Simulation summary

La<sub>5</sub>ON<sub>4</sub> (space group No. 71) | r²SCAN | CIELAB lightness 51 | a* (CIELAB colour) -2 | color parameter b* -1 | CIELAB chroma 2
Sc<sub>2</sub>ZrZn<sub>6</sub> (space group No. 191) | r²SCAN | CIELAB lightness 74 | a* (CIELAB colour) 4 | color parameter b* 6 | CIELAB chroma 7
NbSi (space group No. 62) | r²SCAN | CIELAB lightness 76 | a* (CIELAB colour) 4 | color parameter b* 6 | CIELAB chroma 7
CoAl<sub>6</sub>Si<sub>2</sub> (space group No. 189) | r²SCAN | CIELAB lightness 84 | a* (CIELAB colour) 0.00 | color parameter b* -3 | CIELAB chroma 3
CoPdRhS<sub>4</sub> (space group No. 74) | r²SCAN | CIELAB lightness 73 | a* (CIELAB colour) 0.00 | color parameter b* -2 | CIELAB chroma 2
CaAc<sub>2</sub>InN (space group No. 123) | r2SCAN+rVV10 | CIELAB lightness 73 | a* (CIELAB colour) 0.00 | color parameter b* 1 | CIELAB chroma 1
ScMg<sub>6</sub>Ag (space group No. 187) | r²SCAN | CIELAB lightness 87 | a* (CIELAB colour) -1 | color parameter b* 1 | CIELAB chroma 2
Pd<sub>6</sub>Zn (space group No. 166) | r²SCAN | CIELAB lightness 83 | a* (CIELAB colour) 0.00 | color parameter b* 4 | CIELAB chroma 4
La<sub>6</sub>PtGa<sub>2</sub> (space group No. 189) | r²SCAN | CIELAB lightness 82 | a* (CIELAB colour) -1 | color parameter b* 3 | CIELAB chroma 3
Ba3Pd3In8 (space group Immm) | r²SCAN | CIELAB lightness 79 | a* (CIELAB colour) 0.00 | color parameter b* -1 | CIELAB chroma 1
AgCu<sub>2</sub>SbSe<sub>4</sub> (space group No. 121) | r²SCAN | CIELAB lightness 62 | a* (CIELAB colour) -1 | color parameter b* -6 | CIELAB chroma 6
Ti<sub>2</sub>Ni<sub>2</sub>Cu<sub>3</sub> (space group No. 12) | r²SCAN | CIELAB lightness 79 | a* (CIELAB colour) -1 | color parameter b* -1 | CIELAB chroma 2
AgAuF (space group No. 156) | r²SCAN | CIELAB lightness 64 | a* (CIELAB colour) -1 | color parameter b* 2 | CIELAB chroma 2
CrNiIr<sub>2</sub> (space group No. 47) | r²SCAN | CIELAB lightness 86 | a* (CIELAB colour) 1 | color parameter b* 2 | CIELAB chroma 2
SmCo2B2 (space group I4/mmm) | r²SCAN | CIELAB lightness 75 | a* (CIELAB colour) 0.00 | color parameter b* 9 | CIELAB chroma 9
AgCu3Se3 (space group R-3) | r²SCAN | CIELAB lightness 49 | a* (CIELAB colour) 11 | color parameter b* -6 | CIELAB chroma 13